Computed values

Crystal, Symmetry, Method, Lowest optical-branch frequency at the BZ center (negative for an imaginary mode) [cm⁻¹]
tetragonal MnFe2ZnN, P4/mmm, MACE-MPA-0 (machine-learned potential), 121.6